Calculated properties

a-InZnO (In:Zn = 5:1), O atom (bonded to 3 In; 3.87 Å from the defect) at interstitial H (charge -1; as H on metal; nearest metals In at 1.8 Å, In at 2.2 Å, In at 2.8 Å, In at 3.0 Å and In at 3.3 Å) by LAK on r²SCAN geometries (remark: such values missed their lab check; a learned potential made the glass; the structure isn't a minimum in HSE06; usually not the lowest form at this charge) => ¹⁷O quadrupole coupling constant (C_Q) 5.04 MHz
homoepitaxial Ti adatom on Ti(0001) under 1.5% biaxial tensile strain by transition-state theory on PBEsol (remark: not checked against measurements; only a scale, as the barrier is under 3 kT) => adatom hop rate per path along the easy diffusion direction at 100 °C 6.6e+10 s⁻¹, adatom hop rate per path along the easy diffusion direction at 250 °C 1.5e+11 s⁻¹, adatom hop rate per path along the easy diffusion direction at 400 °C 2.4e+11 s⁻¹
reaction 5/2 ZrBr4(g) + Si2Cl6(g) + 5 H2(g) → ZrSi2(s) + 3/2 ZrCl4(g) + 10 HBr(g) by r²SCAN+rVV10//rev-vdW-DF2 (remark: this method missed its lab check, putting depositions too far uphill) => reaction energy from total electronic energies 8.55 eV, reaction free energy at 200 °C with each gas at 1 bar 6.28 eV, reaction free energy at 300 °C with each gas at 1 bar 5.84 eV, reaction free energy at 400 °C with each gas at 1 bar 5.42 eV
inward diffusion of F at the Si-terminated NiSi2(111) surface, the most weakly bound atom of an adsorbed layer of 9.8 F atoms/nm² (5 per cell), with the others left on the surface, from its most stable site up to 2.58 Å deep to that 2.58 to 5.16 Å deep by rev-vdW-DF2 (remark: not checked against measurements; a whole plane shifted sideways, so it may depend on the slab's size; not the effective barrier, as the route passes a lower minimum that would trap the atom) => transition-state energy relative to the initial state, excluding zero-point energy 1.68 eV
gas-phase ion-pair formation e⁻ + Zr(SiH3)(NMe2)3 → Zr(NMe2)3⁺ + SiH3⁻ + e⁻ by r²SCAN-D4//ωB97X-D3(BJ) (remark: not checked against measurements) => reaction threshold energy from thermochemistry at 0 K 6.57 eV
ordered Mg₀.₅Zn₀.₅O [No. 26], substitutional rhenium on the magnesium site, an ordered alloy by HSE06 => ZPL position for hole capture by a center of charge +2 2.05 eV, Franck-Condon shift dFC for capture of a hole by a center of charge +2 1.01 eV, mean phonon energy ħω for hole capture at q = +2 71 meV, lower bound on the Huang–Rhys factor S for hole capture in charge state +2 14.2, classical activation energy for non-radiative capture of a hole by the defect with charge +2 0.27 eV, PL peak position for radiative hole capture by the +2 charge state 1.04 eV
substitutionally Br-doped w-CdSe (P6₃mc), Br_Se at 1.39% site fraction of the Se sublattice, 2.4×10²⁰ cm⁻³, periodic array of neutral dopants, at the undoped r2SCAN+rVV10 lattice by r²SCAN (remark: not checked against measurements) => ⟨Δa/a⟩ expected on full cell relaxation 0.141 %, lattice strain Δc/c₀ at zero stress 0.184 %, in-plane lattice strain (⊥ c) on relaxing the cell 0.120 %, dopant lattice expansion coefficient β = (Δa/a)/N 5.78 Å3, theoretical Eg(strained) − Eg(unstrained) for the dopant-induced lattice strain alone -0.011 eV
the reaction CoCl2* → CoCl* + Cl* on Al/Co-terminated CoAl(110) precovered with 6.6 H per nm², 0.91 nm² cell by rev-vdW-DF2 (remark: the saddle is mainly another motion than the bond's breaking) => Co-Cl bond length in the transition state (breaking bond) 2.31 Å, modulus of the imaginary harmonic frequency of the transition structure on a rigid slab 24 cm-1, net charge on the adsorbate at the saddle point (Bader partitioning) -0.79 e, ΔE_ZPE‡ for the forward reaction 0.00 eV
amorphous WO3, reaction W-O + H2O → W-OH + H-O of one molecule with one W-O bond, at one 1.84 Å bond picked for a low product, with the attacked W bonded to 4 O, and the leaving O to 2 W at an angle of 122° to the bond by rev-vdW-DF2 on r²SCAN+rVV10 geometries (remark: not checked against measurements; a learned potential made the glass; other bonds change too; its cells are open ones, with large voids; the search is unsure in glasses with a metal) => energy of the pre-reaction complex relative to the gas-phase molecule and the bare glass -0.51 eV
NH₂NH adsorbed on Mo(321) in the presence of 1.2 preadsorbed ethylbenzene molecules per nm², 1.67 nm² cell, PhEt: ethylbenzene by r²SCAN+rVV10//rev-vdW-DF2 (remark: the same calculation in rev-vdW-DF2 missed its lab check on clean surfaces) => E_f (vs. NH₃(g), H₂(g)) -0.24 eV
Ge-Ge cleavage by HF₂⁻(aq) in SiGe modeled as the Ge(SiH₃)₂(OH)-GeH₃ cluster, 3 further explicit waters, etchant at 1 mol/L, direct path with no adduct by ωB97M-V/SMD//B3LYP-D4 (remark: this method missed its lab check; the vibrations don't confirm a saddle) => TS1 Gibbs energy minus the sum of the isolated reactant Gibbs energies (Ge-F formation, Ge-Ge scission, T = 25 °C) 124.5 kJ/mol
cyclo[CH(CH2CH3)CH2CH2CH2CH2] adsorbed on Rh(100) by detailed balance with unit sticking on optB88-vdW//rev-vdW-DF2 (remark: the same calculation in rev-vdW-DF2 missed its lab check on binding energies) => common logarithm of the desorption rate coefficient k_des in s⁻¹ at 200 °C 5.8, common logarithm of the desorption rate coefficient k_des in s⁻¹ at 300 °C 7.7, common logarithm of the desorption rate coefficient k_des in s⁻¹ at 400 °C 9.0